crystal & space group & theory & result \\
\hline
HfSb & #63 & anisotropic Eliashberg theory in r²SCAN & T$_{c}$ (anisotropic Eliashberg, r2SCAN) 0.3 K \\
Zn$_{2}$BeO$_{3}$ & #36 & r²SCAN+rVV10 & V/N 9.8 Å^3/atom \\
Ga4SbAs3 & P-43m & Boltzmann equation in r²SCAN+rVV10 & relative coherence contribution to the lattice thermal conductivity at 300 K (BTE, r2SCAN) 0.62 %; highest-to-lowest directional ratio of lattice thermal conductivity κ$_{l}$ at 300 K obtained by solving the BTE with r2SCAN force constants 1.00; lowest principal lattice thermal conductivity at 300 K from the phonon Boltzmann equation with r2SCAN force constants 28.70 W/m-K; mean fractional phonon linewidth at T = 300 K from r²SCAN Boltzmann transport calculations 0.58 %; isotropically averaged lattice contribution to the thermal conductivity at 300 K (vdW-corrected r2SCAN) 28.7 W/m-K \\
Ir & - & DFT (r2SCAN) & magnetic moment 0.00 μ_B/atom \\